tetragonal Li₃Ag₅ [P4/mmm] was studied in PBEsol, where its average DOS within approximately ±0.2 eV of the Fermi level equals 0.331 states/eV per atom. Ca2Ni6GaC [R-3m] was studied in N12, where its average DOS within approximately ±0.2 eV of the Fermi level equals 0.363 states/eV per atom. tetragonal Ga₂Ir₃Ta [P4/mmm] (under 5 GPa pressure) was studied in optB88-vdW, where its average DOS within approximately ±0.2 eV of the Fermi level equals 0.293 states/eV per atom. trigonal Bi₂MnO₆ [P-31m] was studied in r2SCAN, where its average DOS within approximately ±0.2 eV of the Fermi level equals 0.325 states/eV per atom and its spin polarization around the Fermi energy equals -4.12 %. Within PBEsol, tetragonal Mn₃W₅ [I4/mmm] (remark: doubtful) is found to have an average DOS within approximately ±0.2 eV of the Fermi level of 1.044 states/eV per atom, a spin polarization around the Fermi energy of 17.95 %, a G_VRH of 110.5 GPa, an E_VRH of 294.8 GPa, a C11 of 447.4 GPa and a C12 of 213.2 GPa. trigonal discandium carbide (Sc₂C) [P-3m1] was studied in WC, where its average DOS within approximately ±0.2 eV of the Fermi level equals 0.921 states/eV per atom and its mean Fermi speed equals 2.076 10⁵ m/s. Within WC, tetragonal Tl₂ZnTa [P4/mmm] is found to have an average DOS within approximately ±0.2 eV of the Fermi level of 0.648 states/eV per atom and a mean Fermi speed of 4.929 10⁵ m/s. orthorhombic Cu₃Te₂ [Cmcm] was studied in r2SCAN, where its average DOS within approximately ±0.2 eV of the Fermi level equals 0.487 states/eV per atom. Within r2SCAN, Al₂Ti₅C₃ MAX phase (under biaxial strain of -2% in the (11-20) plane) is found to have an average DOS within approximately ±0.2 eV of the Fermi level of 0.307 states/eV per atom, a strain energy of 12.46 meV per atom and a ⟨σ∥⟩ (tension positive) of -7.855 GPa. tetragonal Sn₂NbTaY₂ [P-4m2] (shear strain of +4.5% between the [110] and [001] directions) was studied in r²SCAN+SOC, where its average DOS within approximately ±0.2 eV of the Fermi level equals 0.963 states/eV per atom, its strain energy equals 7.652 meV per atom and its shear stress component equals 2.289 GPa. Within PBEsol, BaZn2Bi2 [I4/mmm] (+1.5% uniaxial strain along [110]) is found to have an average DOS within approximately ±0.2 eV of the Fermi level of 0.256 states/eV per atom. hexagonal Bi₂Ta₆P [P-62m] was studied in PBEsol, where its average DOS within approximately ±0.2 eV of the Fermi level equals 0.523 states/eV per atom. Within r2SCAN, AgCu [P4/mmm] is found to have an average DOS within approximately ±0.2 eV of the Fermi level of 0.268 states/eV per atom. Within r2SCAN, tetragonal PdIr₄Hf₅ [P4/mmm] is found to have an average DOS within approximately ±0.2 eV of the Fermi level of 0.696 states/eV per atom. hexagonal zirconium digermanide (ZrGe₂) [P6/mmm] was studied in r2SCAN, where its average DOS within approximately ±0.2 eV of the Fermi level equals 0.516 states/eV per atom, its mean Fermi speed equals 6.981 10⁵ m/s and its ΔE (vs. P6222 phase) equals 418.0 meV per atom. trigonal Pd₂LaBaP₂ [P-3m1] was studied in SG4, where its average DOS within approximately ±0.2 eV of the Fermi level equals 0.260 states/eV per atom. tetragonal SnSi₄CGe₄ [I-4m2] (shear strain of +2.25% between the [110] and [001] directions) was studied in AM05, where its average DOS within approximately ±0.2 eV of the Fermi level equals 0.161 states/eV per atom. hexagonal AuMgBa [P-62m] was studied in r²SCAN+D4 (remark: doubtful: the cells may differ in a second way, such as a distortion that only some of them made, so their differences needn't come from the stated change), where its average DOS within approximately ±0.2 eV of the Fermi level equals 0.731 states/eV per atom. RePd6Au2 [C2/m] (+1% biaxial strain in the (010) plane) was studied in PBEsol, where its average DOS within approximately ±0.2 eV of the Fermi level equals 1.159 states/eV per atom, its strain energy equals 1.898 meV per atom and its ⟨σ∥⟩ (tension positive) equals 1.895 GPa. C15 ZrFe2 [Fd-3m] (-0.5% biaxial strain in the (001) plane) was studied in r2SCAN, where its average DOS within approximately ±0.2 eV of the Fermi level equals 0.534 states/eV per atom, its spin polarization around the Fermi energy equals -0.25 % and its maximum site-projected spin moment equals 2.236 μB. In experiments on unstrained ZrFe2 (MgCu2 type, Fd-3m), the ordered moment is 1.56 μB (for Fe). Within r²SCAN+D3(BJ), rhombohedral niobium disulfide (NbS₂) [R3m] is found to have an average DOS within approximately ±0.2 eV of the Fermi level of 0.690 states/eV per atom. Within r2SCAN, a nanosheet of magnesium dodecaboride (MgB₁₂) (remark: doubtful) is found to have an average DOS within approximately ±0.2 eV of the Fermi level of 0.459 states/eV per atom. Within HSE06, orthorhombic Ge₂Si₂C [Imm2] (under biaxial strain of -3.6% in the (100) plane) is found to have an average DOS within approximately ±0.2 eV of the Fermi level of 0.045 states/eV per atom. Within HSE06, tetragonal Ru₅MoSi₄ [P4/mmm] (remark: doubtful) is found to have an average DOS within approximately ±0.2 eV of the Fermi level of 0.212 states/eV per atom.